{"compound": "rhombohedral InB4N2Sb3", "space_group": "R3m", "method": "r²SCAN", "calculated bandgap energy [eV]": 0.00}
{"compound": "cubic C4H6AuF6N2P", "space_group": "Pa-3", "system": "-2% [110] uniaxial strain", "method": "HSE06+D3(BJ)", "remark": "doubtful: the cells may differ in a second way, such as a distortion that only some of them made, so their differences needn't come from the stated change", "calculated bandgap energy [eV]": 5.85}
{"compound": "rhombohedral Sc4AuAg2Cd", "space_group": "R-3m", "method": "BEEF-vdW", "calculated bandgap energy [eV]": 0.00}
{"compound": "trigonal HfZrTaSe6", "space_group": "P3m1", "system": "+1% (0001) biaxial strain, out-of-plane dimension fixed", "method": "HSE06+D3(BJ)", "calculated bandgap energy [eV]": 0.00}
{"compound": "tetragonal MgNb2Pt9", "space_group": "P4/mmm", "method": "HSE06", "calculated bandgap energy [eV]": 0.00}
{"compound": "triclinic C4H5F3O3", "space_group": "P-1", "system": "at 6 GPa", "method": "rMS-RPBEl", "calculated bandgap energy [eV]": 5.27}
{"compound": "tetragonal Zr2CrAg", "space_group": "P4/mmm", "method": "HSE06", "calculated bandgap energy [eV]": 0.00}
{"compound": "rhombohedral AgPd2Sn4", "space_group": "R-3m", "system": "lattice fixed to that of AgCu2Sn4", "method": "HSE06", "calculated bandgap energy [eV]": 0.00}
{"compound": "monoclinic TlNaZn3O4", "space_group": "Cm", "method": "HSE06", "calculated bandgap energy [eV]": 3.20}
{"compound": "Nb2Ta2S5Se3", "space_group": "P3m1", "system": "at 3 GPa", "method": "HSE06+D3(BJ)", "calculated bandgap energy [eV]": 0.00}
{"compound": "OF2", "space_group": "Pnma", "method": "vdW-DF3-opt2", "calculated bandgap energy [eV]": 2.24}
{"compound": "tetragonal AgIn5", "space_group": "I4/mcm", "system": "at 1 GPa", "method": "HSE12", "calculated bandgap energy [eV]": 0.00}